formula & symmetry & system & method & result \\
\hline
MgPb₃Se₃Te & R3m & constrained to the CdPb₃Se₃Te lattice & HSE06 hybrid DFT & lowest optical-branch frequency at the BZ center (negative for an imaginary mode) 34.94 cm-1 \\
CsRb₂BiF₆ & R3 & biaxially strained by +1% in the (0001) plane, cell otherwise fixed & HSE06 hybrid DFT & calculated minimum vertical band gap 6.214 eV; E(ε) − E(0) 0.952 meV atom⁻¹; average in-plane stress (σxx + σyy)/2 (tensile > 0) 0.619 GPa \\